| Compound | Symmetry | Theory | Remark | ΔH_mix relative to GeSe2 (Fdd2) and SnSe2 (Fdd2) [meV atom⁻¹] |
|---|---|---|---|---|
| Sn5GeSe12 | C2 | WC | doubtful: it includes the strain energy of another functional's geometry | 4.112 |